Simulation summary

DFT-r2SCAN run on Hf2VFe3 in R-3m finished: reflectance (450 nm) = 55 %, reflectance (550 nm) = 60 %, reflectance (633 nm) = 60 %, reflectance (650 nm) = 60 %